rhombohedral CaTiTa₃V₂Co₂Ru₄Sb₇ in R3m; HSE; calculated minimum direct energy gap: 1.06 eV
Ag2Pb2Te2Se in R-3m; r2SCAN+rVV10; calculated VBM–CBM gap: 0.76 eV
trigonal Ge₃TeSe₂ in P3m1; r2SCAN+rVV10; mass per unit volume: 5.74 g/cm³; formation energy ΔEcp relative to the most competing phases: 55 meV/atom; cohesive energy: 3.48 eV per atom
monoclinic SiO(SeO₃) in P2₁; HSE; calculated minimum direct energy gap: 5.90 eV
HfNb2Sn in P42/mmc, (211) surface; GGA-PBEsol; surface energy γ: 1.87 J/m^2
orthorhombic ordered W₀.₅Mo₀.₅B₂(012) surface in Pmmn; r²SCAN; workfunction: 4.59 eV
uzonite (tetraarsenic pentasulfide), (111̄) facet; r2SCAN+rVV10; surface energy γ: 0.18 J/m^2
CuAuBe2 in Fm-3m; r²SCAN; spin polarization P of the electric current (P < 0 for minority spin): 0.00 %; ħω_p (minimum over directions): 9.38 eV; ħω_p (largest principal component): 9.38 eV; resistivity–mean free path product: 7.2 10⁻¹⁶ Ω m²; (ρλ)_min (best transport axis): 7.2 10⁻¹⁶ Ω m²; resistivity–mean free path product along the least favorable axis: 7.2 10⁻¹⁶ Ω m²